First-principles data

| Formula | Space group | Theory | Result |
|---|---|---|---|
| ordered Sr3As0.5P1.5 | Cm | HSE | calculated band gap 1.18 eV |
| La2YP2 | P4/mbm | PET-OMAD-S (machine-learned potential) | shear modulus (Hill average) 35.14 GPa; Young's modulus (Hill average) 90.68 GPa; elastic constant C11 115.1 GPa; elastic constant C12 54.86 GPa; elastic constant C13 49.38 GPa; elastic constant C33 111.7 GPa |